{"compound": "AgAlSe2", "space_group": "P-4m2", "system": "Zn substituting for Ag, 1 in 8", "method": "DFT (r2SCAN)", "substitution energy [eV]": 0.71}
{"compound": "HCdOF(100)", "space_group": "Pmn21, orthorhombic", "system": "12.1 Å thick film", "method": "HSE12s", "computed band gap Eg [eV]": 4.21}
{"compound": "Ni3Co5Ru2", "space_group": "P3m1, trigonal", "method": "HSEsol", "electronic DOS in a window of about ±0.4 eV centered on the Fermi energy [states/eV per atom]": 0.453, "near-EF spin polarization [%]": -32.08, "largest single-site spin moment (m_max) [μ_B]": 2.154}
{"compound": "RhCrTi2(110)", "space_group": "P4/mmm, tetragonal", "system": "4.2 Å thick film", "method": "DFT (r2SCAN)", "surface energy σ [J m-2]": 2.42}
{"compound": "Ru2NdGe2(100)", "space_group": "I4/mmm, tetragonal", "system": "6.3 Å thick film", "method": "DFT (r2SCAN)", "mean distance to the closest neighbouring atom [angstrom]": 2.572, "z_max − z_min of the slab's atomic positions [angstrom]": 4.357, "separation of the closest pair of atoms [angstrom]": 2.376}
{"compound": "InMg2NaSe4(100)", "space_group": "I-42m, tetragonal", "system": "12.5 Å thick film", "method": "hybrid DFT (HSE06)", "ionisation energy [eV]": 6.12}
{"compound": "In2ZnS2Se2", "space_group": "P1, triclinic", "system": "I-for-Se substitution (I_Se) (site 2 of 2), 1 out of 10", "method": "hybrid DFT (HSE06)", "computed largest spacing between adjacent energy levels near the Fermi level [eV]": 2.073, "computed E_LUMO − E_HOMO [eV]": 0.000}
{"compound": "PtLa2Si2", "space_group": "C2/m, monoclinic", "method": "HSE03", "electronic DOS in a window of about ±0.2 eV centered on the Fermi energy [states/eV per atom]": 0.422}
{"compound": "chalcopyrite CdSnAs2", "space_group": "I-42d", "system": "Fe substituting for Cd, 1 in 8", "method": "DFT (r2SCAN)", "computed E_LUMO − E_HOMO [eV]": 0.000}
{"compound": "Zn2Pd5La2", "space_group": "P4/mmm, tetragonal", "method": "DFT (r2SCAN)", "unit-cell edge length a [angstrom]": 4.264, "length of lattice vector c [angstrom]": 9.348}
{"compound": "Al4Mg8Ca", "space_group": "C2/m, monoclinic", "system": "neutral Mg monovacancy (V_Mg) (12-fold site), 26-atom simulation cell", "method": "LAK", "electronic DOS in a window of about ±0.4 eV centered on the Fermi energy [states/eV per atom]": 0.374}
{"compound": "Zr2SnPtS8", "space_group": "P-3m1", "system": "V substituting for Pt, 1 in 4", "method": "hybrid DFT (HSE06)", "remark": "doubtful: it includes the strain energy of another functional's geometry", "substitution energy [eV]": -0.71}
{"compound": "Ti10Al3Sb3", "space_group": "P-62m", "system": "Cd substituting for Sb, 1 in 6", "method": "SCAN+rVV10", "remark": "doubtful: it includes the strain energy of another functional's geometry", "substitution energy [eV]": 2.03}
{"compound": "Sb3AsS6", "space_group": "Pmc21", "system": "sheet, 1 layer", "method": "vdW-DF2", "remark": "doubtful", "ionisation energy [eV]": 6.18}
{"compound": "Mg2CuInS4", "space_group": "I-42m", "system": "(100) surface, 5.6 Å film", "method": "DFT (r2SCAN)", "ionisation energy [eV]": 4.95}
{"compound": "SnCo(10-10)", "space_group": "P63/mmc, hexagonal", "system": "13.3 Å thick film", "method": "DFT (PBEsol)", "surface energy σ [J m-2]": 1.43}
{"compound": "RhZrMg(001)", "space_group": "Pnma, orthorhombic", "system": "12.2 Å thick film", "method": "DFT (PBEsol)", "surface energy σ [J m-2]": 2.01}
{"compound": "ilmenite-type zinc metastannate", "space_group": "R-3, rhombohedral", "system": "Re-for-Zn substitution (Re_Zn), 1 out of 8", "method": "BEEF-vdW", "total magnetic moment per cell [μ_B]": 3}
{"compound": "GaAg3Sr(100)", "space_group": "I4mm, tetragonal", "system": "7.0 Å thick film", "method": "DFT (PBEsol)", "work function [eV]": 3.80}
{"compound": "SrLaZn2Si2", "system": "(11-20) film, about 8 Å thick (on the ordered crystal's own axes)", "method": "DFT (PBEsol)", "computed band gap Eg [eV]": 0.00}
{"compound": "LaScP", "space_group": "I4/mmm", "system": "(100) surface, 8.3 Å film", "method": "rev-vdW-DF2", "remark": "doubtful: it includes the strain energy of another functional's geometry", "surface energy σ [J m-2]": 1.19}
{"compound": "Ba2HgSbBi", "space_group": "Cmc21", "system": "(100) surface, 4.9 Å film", "method": "HISS", "computed band gap Eg [eV]": 1.48}
{"compound": "FeCa4O5(110)", "space_group": "I4/m, tetragonal", "system": "10.4 Å thick film", "method": "r²SCAN+rVV10", "remark": "doubtful: the result may have an error that comes from the set-up or the analysis", "largest single-site spin moment (m_max) [μ_B]": 3.471}
{"compound": "Mo2C (dimolybdenum carbide)", "space_group": "P-31m, trigonal", "system": "(10-10) face, 9.0 Å thick film", "method": "DFT (PBEsol)", "electronic DOS in a window of about ±0.2 eV centered on the Fermi energy [states/eV per atom]": 0.860}